At the vdW-DF2 level, Cr-site vanadium in Cr4 Hf1 Nb1 (F4̄3m) (1 in 16) shows a DOS within ~0.4 eV of EF of 0.841 states/eV per atom.